Computed values

formula & system & method & zero-point correction to E$_{a}$ from the adsorbed state [eV] & ZPE contribution to the saddle-point energy relative to the separated reactants [eV] & zero-point energy correction to the adsorption energy before reaction [eV] & ΔZPE of reaction (separated reactants → separated products) [eV] \\
\hline
2×1-reconstructed Si(100) with each dimer atom terminated by one H & reaction Si-H* + MoCl5 → Si-Cl* + MoHCl4 (ligand's swap with surface hydrogen), lateral cell area of 1.18 nm² & r2SCAN+rVV10 & -0.01 & -0.01 & 0.00 & 0.00 \\